Simulation summary

Crystal  Space group  Theory  Remark  Energy of mixing from NbS3 and VS3 in the P-1 structure [meV/atom]
VNb3S12  P1  MACE-MPA-0 (machine-learned potential)  doubtful: it includes the strain energy of another functional's geometry  -4.626